Sb$_4$SeS$_3$Te$_2$ [#6] by HSE -> theoretical bandgap 0.86 eV
InGa2Al3P6 [Cm] by r²SCAN -> theoretical bandgap 1.82 eV
AlSe [C2/m], sheet, 1 layer by PBE0@PBE -> theoretical bandgap 3.01 eV
BeZn$_2$S$_3$ (beryllium zinc sulfide) [#156] by r²SCAN -> theoretical bandgap 3.40 eV